First-principles data

| Crystal | Symmetry | Theory | Remark | Energy of mixing from SiS and GeS in the Imma structure [meV/atom] |
|---|---|---|---|---|
| SiGe3S4 | C2 | r2SCAN+D3(BJ) | doubtful: the cell and its end members may not have kept one structure | -0.098 |